r²SCAN gives a free-standing 1.3 nm thick (0001) film of hexagonal TaN [No. 187] (9 atomic layers thick, Ta-terminated top and bottom, top side covered with 6.7 ordered Cl adatoms per nm², current in the [11-20] direction at 300 K) (remark: not checked against measurements; a slightly lower magnetic state may exist; the adsorbed atoms are so close that they probably repel and overlap; for the clean film: magnetic here, unlike the bulk, perhaps spuriously; for the clean film: functionals differ widely on its moments; for the clean film: not relaxed again in its lowest spin state; for the clean film: another spin state competes) a ballistic conductance relative to the clean film along the same crystal direction of 0.740. GGA-PBEsol gives a free-standing 0.79 nm thick (0001) film of hexagonal Co [No. 194] (thickness: 4 atomic layers, top-side adsorbate: ordered O at 9.6 atoms/nm², temperature: 300 K, transport direction: [11-20]) (remark: not checked against measurements; for the clean film: a lower magnetic state may have been missed) a ballistic conductance relative to the clean film along the same crystal direction of 0.752.